gallium(III) oxide [Cmc21] | DFT-r2SCAN | calculated density: 4.35 g/cm³ | energy relative to the most stable decomposition products: 98 meV/atom | cohesion energy: 4.83 eV per atom; vs measured: Ga2O3 (hexagonal): density 6440 kg/m³; Ga2O3 (β, monoclinic, C2/m): cohesive energy 4.9031 eV per atom (0 K)